Simulation summary

[r²SCAN] Ca2Cu3Si (Cm): ⟨V_Bader⟩(Ca) = 13.6 Å3, ⟨V_Bader⟩(Cu) = 19.9 Å3, ⟨V_Bader⟩(Si) = 22.8 Å3
[r²SCAN] K3LaBi2O6 (P-3m1): ⟨V_Bader⟩(K) = 20.3 Å3, ⟨V_Bader⟩(La) = 18.5 Å3, ⟨V_Bader⟩(Bi) = 29.2 Å3, ⟨V_Bader⟩(O) = 18.3 Å3
[r²SCAN] A15 V3Ga: ⟨V_Bader⟩(V) = 12.6 Å3, ⟨V_Bader⟩(Ga) = 17.9 Å3
[r²SCAN] Ca5Ir2Bi (I4/mcm): ⟨V_Bader⟩(Ca) = 16.2 Å3, ⟨V_Bader⟩(Ir) = 39.0 Å3, ⟨V_Bader⟩(Bi) = 62.4 Å3
[r²SCAN] Ga2Al4O8(O2) (Pnnm): ⟨V_Bader⟩(Ga) = 8.8 Å3, ⟨V_Bader⟩(Al) = 3.4 Å3, ⟨V_Bader⟩(O) = 15.0 Å3
[r²SCAN] MnNi6Zn3 (P21/m): ⟨V_Bader⟩(Mn) = 10.5 Å3, ⟨V_Bader⟩(Ni) = 11.8 Å3, ⟨V_Bader⟩(Zn) = 11.0 Å3
[r²SCAN] Y2AuGa (Amm2): ⟨V_Bader⟩(Y) = 16.9 Å3, ⟨V_Bader⟩(Au) = 32.9 Å3, ⟨V_Bader⟩(Ga) = 28.7 Å3
[r²SCAN] MnInZrS3 (Cmcm): ⟨V_Bader⟩(Mn) = 12.4 Å3, ⟨V_Bader⟩(In) = 26.1 Å3, ⟨V_Bader⟩(Zr) = 13.1 Å3, ⟨V_Bader⟩(S) = 26.0 Å3
[r2SCAN+rVV10] BaGeSe3 (C2/m): ⟨V_Bader⟩(Ba) = 28.6 Å3, ⟨V_Bader⟩(Ge) = 15.2 Å3, ⟨V_Bader⟩(Se) = 34.1 Å3
[r2SCAN+U] SmCoB5O10 (P21/c): ⟨V_Bader⟩(Sm) = 14.6 Å3, ⟨V_Bader⟩(Co) = 9.8 Å3, ⟨V_Bader⟩(B) = 1.3 Å3, ⟨V_Bader⟩(O) = 12.3 Å3
[r²SCAN] Sr4O(SeO3)Se2 (Pm): ⟨V_Bader⟩(Sr) = 19.6 Å3, ⟨V_Bader⟩(O) = 17.1 Å3, ⟨V_Bader⟩(Se) = 32.3 Å3
[r²SCAN] AgCrTiS4 (P2/m): ⟨V_Bader⟩(Ag) = 18.2 Å3, ⟨V_Bader⟩(Cr) = 9.5 Å3, ⟨V_Bader⟩(Ti) = 8.8 Å3, ⟨V_Bader⟩(S) = 24.0 Å3
[r²SCAN] CuAu2Zn (P4/mmm): ⟨V_Bader⟩(Cu) = 11.1 Å3, ⟨V_Bader⟩(Au) = 19.0 Å3, ⟨V_Bader⟩(Zn) = 11.0 Å3
[r²SCAN] Zr4ZnC2S (P-6m2): ⟨V_Bader⟩(Zr) = 13.6 Å3, ⟨V_Bader⟩(Zn) = 25.2 Å3, ⟨V_Bader⟩(C) = 14.9 Å3, ⟨V_Bader⟩(S) = 21.0 Å3
[r²SCAN] Mn2FeSi (F-43m): ⟨V_Bader⟩(Mn) = 10.5 Å3, ⟨V_Bader⟩(Fe) = 11.3 Å3, ⟨V_Bader⟩(Si) = 12.9 Å3
[r2SCAN+rVV10] C7H4AsF7N4S3 (P-1): ⟨V_Bader⟩(C) = 10.2 Å3, ⟨V_Bader⟩(H) = 6.1 Å3, ⟨V_Bader⟩(As) = 5.0 Å3, ⟨V_Bader⟩(N) = 15.5 Å3, ⟨V_Bader⟩(S) = 17.1 Å3, ⟨V_Bader⟩(F) = 14.8 Å3
[r2SCAN+rVV10] Rb2Y2ZrS6 (C2/m): ⟨V_Bader⟩(Rb) = 28.0 Å3, ⟨V_Bader⟩(Y) = 14.3 Å3, ⟨V_Bader⟩(Zr) = 12.6 Å3, ⟨V_Bader⟩(S) = 33.0 Å3
[r²SCAN] La3Co2Ga4 (C2/m): ⟨V_Bader⟩(La) = 23.5 Å3, ⟨V_Bader⟩(Co) = 17.1 Å3, ⟨V_Bader⟩(Ga) = 22.7 Å3
[r²SCAN] YScZn17 (R3m): ⟨V_Bader⟩(Y) = 16.2 Å3, ⟨V_Bader⟩(Sc) = 13.0 Å3, ⟨V_Bader⟩(Zn) = 15.2 Å3
[r2SCAN+U] NiCo(TeO3)2 (C2): ⟨V_Bader⟩(Ni) = 9.2 Å3, ⟨V_Bader⟩(Co) = 11.3 Å3, ⟨V_Bader⟩(Te) = 18.9 Å3, ⟨V_Bader⟩(O) = 14.2 Å3
[r²SCAN] YHfRh2 (P4/mmm): ⟨V_Bader⟩(Y) = 13.5 Å3, ⟨V_Bader⟩(Hf) = 14.4 Å3, ⟨V_Bader⟩(Rh) = 22.9 Å3
[r²SCAN] TiAu4In (Pmmm): ⟨V_Bader⟩(Ti) = 10.3 Å3, ⟨V_Bader⟩(Au) = 20.4 Å3, ⟨V_Bader⟩(In) = 15.6 Å3
[r²SCAN] NbRh (Amm2): ⟨V_Bader⟩(Nb) = 13.5 Å3, ⟨V_Bader⟩(Rh) = 18.0 Å3
[r²SCAN] Tl6PuO12 (R-3): ⟨V_Bader⟩(Tl) = 16.6 Å3, ⟨V_Bader⟩(Pu) = 13.2 Å3, ⟨V_Bader⟩(O) = 13.3 Å3